Calculations on a neutral In interstitial in In3N2P [P1] (24-atom cell, from the pure elements) with HSE06 yield a defect formation energy of 4.07 eV.
With PBEsol, we obtain for the neutral Sb vacancy (VSb) (site 2 of 3) in Ga2In4As3Sb3 [P3m1, trigonal] (36-atom cell, from the pure elements) (remark: doubtful) a defect formation energy of 1.37 eV.
With HSE06, we obtain for neutral antisite P on the As sublattice (PAs) (site 1 of 3) in Al5InP3As3 [P3m1, trigonal] (36-atom cell, from the pure elements) (remark: doubtful: it includes the strain energy of another functional's geometry) a defect formation energy of -0.15 eV.
With r2SCAN, we obtain for the neutral Y vacancy (VY) in AuYMg2 [F-43m, cubic] (32-atom cell, from the pure elements) a defect formation energy of -0.58 eV.
Calculations on a neutral Sc interstitial in Mg2ScSbO6 [R3] (40-atom cell, from the pure elements) with SevenNet-l3i5 (machine-learned potential) yield a defect formation energy of 0.18 eV.
Calculations on a neutral Ga interstitial in ScRhGaAl4 [P4/mmm] (28-atom cell, from the pure elements) with AM05 (remark: doubtful: it includes the strain energy of another functional's geometry) yield a defect formation energy of 1.43 eV.
With SevenNet-0 (machine-learned potential), we obtain for a neutral Ga vacancy (site 2 of 3) in HfFe6Ga6 [Immm] (26-atom cell, from the pure elements) a defect formation energy of 1.76 eV.
With PET-OMAD-S (machine-learned potential), we obtain for a neutral Al vacancy in Nb2Mo4IrAl [Pm] (32-atom cell, from the pure elements) a defect formation energy of 3.88 eV.
Calculations on the neutral Ni vacancy (VNi) (5-fold site) in Ni5Si3 [P63/mcm, hexagonal] (32-atom cell, Ni-rich) with r2SCAN yield a defect formation energy of 1.07 eV.
Calculations on a neutral C interstitial in HfZr12Zn3 [P4/mmm] (32-atom cell, from the pure elements) with MACE-MPA-0 (machine-learned potential) yield a defect formation energy of -1.35 eV.
Calculations on the neutral F vacancy (VF) (2-fold site) in thallium tetrafluoroaluminate [C2/c, monoclinic] (24-atom cell, from the pure elements) with SevenNet-0 (machine-learned potential) yield a defect formation energy of 5.25 eV.
With PBEsol, we obtain for neutral antisite Co on the Pt sublattice (CoPt) (next to 4 Co, 1 Cu and 7 Pt) in Cu2Pt3Co [Pmm2, orthorhombic] (36-atom cell, from the pure elements) a defect formation energy of 0.13 eV.
Calculations on a neutral Sn interstitial in TiSn2TaSe8 [C2/m] (24-atom cell, from the pure elements) with SCAN+rVV10 (remark: doubtful: it includes the strain energy of another functional's geometry) yield a defect formation energy of 0.95 eV.
With HSE06, we obtain for the neutral Ti vacancy (VTi) (next to 6 Ge) in Ti3SiGe2 [P63/mmc, hexagonal] (36-atom cell, from the pure elements) (remark: doubtful: it includes the strain energy of another functional's geometry) a defect formation energy of 3.57 eV.
With HSE06, we obtain for the neutral O vacancy (VO) (site 2 of 4) in HfGe3O8 [P2/m, monoclinic] (48-atom cell, from the pure elements) a defect formation energy of 5.07 eV.
Calculations on the neutral O vacancy (VO) in Zn2Hg2OF6 [Fd-3m, cubic] (44-atom cell, from the pure elements) with HSE06 (remark: doubtful: it includes the strain energy of another functional's geometry) yield a defect formation energy of 1.79 eV.
With PBEsol, we obtain for neutral antisite In on the As sublattice (InAs) (site 4 of 7) in Ga2In5As7 [P1, triclinic] (28-atom cell, from the pure elements) (remark: doubtful) a defect formation energy of 1.99 eV.
Calculations on the neutral Al vacancy (VAl) (site 1 of 3) in Al3In2P5 [Cm, monoclinic] (30-atom cell, from the pure elements) with PBEsol yield a defect formation energy of 3.65 eV.
With MS-B86bl, we obtain for neutral antisite Mg on the In sublattice (MgIn) in In2ZnMg3 [P4/mmm, tetragonal] (24-atom cell, from the pure elements) (remark: doubtful: it includes the strain energy of another functional's geometry) a defect formation energy of 0.13 eV.
Calculations on neutral antisite As on the Ga sublattice (AsGa) (next to 1 N) in Ga3B5N4As4 [Cm, monoclinic] (32-atom cell, from the pure elements) with PBEsol (remark: doubtful: this method may have relaxed the cell to another structure than the given one) yield a defect formation energy of 1.15 eV.
Calculations on a neutral O vacancy (site 1 of 2) in Nb2VO6 [P42/mnm] (36-atom cell, from the pure elements) with r2SCAN (remark: not the ground state) yield a defect formation energy of 6.31 eV.
Calculations on neutral antisite Ti on the Pt sublattice (TiPt) (site 1 of 2) in Pt3TiTe8 [P-3m1, trigonal] (36-atom cell, from the pure elements) with optPBE-vdW (remark: doubtful: it includes the strain energy of another functional's geometry) yield a defect formation energy of -0.26 eV.
Calculations on neutral antisite Pb on the S sublattice (PbS) in PbTa3S6 [P63/mcm, hexagonal] (40-atom cell, from the pure elements) with r2SCAN yield a defect formation energy of 3.65 eV.
With vdW-DF3-opt2, we obtain for a neutral Zr interstitial in HfZr3Ti4N4 [Pm] (24-atom cell, from the pure elements) (remark: doubtful: it includes the strain energy of another functional's geometry) a defect formation energy of 4.29 eV.